Calculated properties

| crystal | symmetry | functional | remark | result |
|---|---|---|---|---|
| MoMg3N4 | No. 1 | r2SCAN | - | density 4.56 g/cm³; energy above competing phases 94 meV/atom; cohesive energy 4.65 eV/atom |
| WCs4S5 | No. 11 | DD-RSH-CAM with spin-orbit coupling | - | calculated band gap 2.47 eV |
| In5Ir2Co8Ti5 | No. 87 | r2SCAN | - | volume 14.5 Å³/atom |
| Ca2SCl2 | R-3m | diffusion Monte Carlo on cohesion (with LDA's fixed nodes) | - | cohesive energy by diffusion Monte Carlo 4.54 eV per atom |
| ScYSr3As4 | No. 36 | r2SCAN | - | energy of formation -1.38 eV/atom |
| InPd6Ni | No. 225 | r2SCAN | - | volume 15.0 Å³/atom |
| Co6TiLa12 | No. 8 | r2SCAN | the magnetic order is undecided | net moment 0.00 μB/atom |
| Ni9Ge | Amm2 | r2SCAN | - | density 9.29 g/cm³; energy above competing phases 59 meV/atom; cohesive energy 4.61 eV/atom; states at Fermi level 1.45 per eV per atom |
| Au2AgGa | P1 | r2SCAN | - | calculated band gap 0.00 eV |
| BaMnCuAsTe | P4/nmm | HSE06 | - | calculated least direct gap 1.02 eV; calculated band gap with spin-orbit coupling 0.86 eV |
| Mn2Te2Se | No. 164 | r²SCAN+rVV10 | - | volume 23.6 Å³/atom |
| SnScBiO5 | No. 55 | r²SCAN+rVV10 | - | energy of formation -2.34 eV/atom |
| AlNi2Si | No. 225 | PBEsol | - | net moment 0.00 μB/atom |
| HgCuF7 | No. 2 | r2SCAN | - | density 5.00 g/cm³; energy above competing phases 68 meV/atom; cohesive energy 2.43 eV/atom |
| Pt4Au5P | Amm2 | r2SCAN | - | energy of formation -0.12 eV/atom |
| U4Co3Ni | R3m | the RPA on the volume (on r²SCAN's orbitals) | - | volume by the RPA 14.77 Å³ per atom |